Calculated properties

- monoclinic ZrO2 [P21/c], scandium–scandium complex (Sc_Zr–Sc_Zr), charge 0, atom: Sc with 7 O at 2.08 to 2.31 Å, part of the defect: PBEsol ΔSCF on r2SCAN geometries (remark: such values missed their lab check, which had only other elements) Sc 2p core-level binding energy shift relative to substitutional Sc on the Zr site in charge state -1 0.28 eV
- monoclinic HfO2, sulfur–scandium complex (S_O–Sc_Hf), charge +1, on the O site with 3 Hf at 2.04 to 2.14 Å, atom: Sc with 6 O at 2.02 to 2.29 Å and 1 S at 2.46 Å, part of the defect: r2SCAN ΔSCF (remark: such values missed their lab check, which had only other elements) Sc 2p core-level binding energy shift relative to substitutional Sc on the Hf site in charge state -1 0.18 eV, Sc 2p initial-state CLS vs. Sc_Hf (q = -1) 0.46 eV, final-state screening term in ΔEB(Sc 2p) relative to Sc_Hf(q = -1) -0.28 eV
- wurtzite GaN [P63mc], scandium–zinc complex (Sc_Ga–Zn_Ga), charge -1, atom: Sc with 4 N at 2.03 to 2.07 Å, part of the defect: PBEsol ΔSCF on r2SCAN geometries (remark: such values missed their lab check, which had only other elements) Sc 2p core-level binding energy shift relative to substitutional Sc on the Ga site in charge state 0 -0.53 eV